| Formula | Space group | Functional | Result |
|---|---|---|---|
| monoclinic Ba2ZnF6 | P21/c | r2SCAN meta-GGA | mean Ba Bader volume 24.0 Å³; mean Zn Bader volume 8.4 Å³; mean F Bader volume 15.9 Å³ |
| cubic RhPdCuAl | F-43m | r2SCAN meta-GGA | 400–700 nm absorption cross section per volume of a sphere in water in the small-particle limit 17 μm²/μm³; 700–1350 nm absorption cross section per volume of a sphere in water in the small-particle limit 5.4 μm²/μm³ |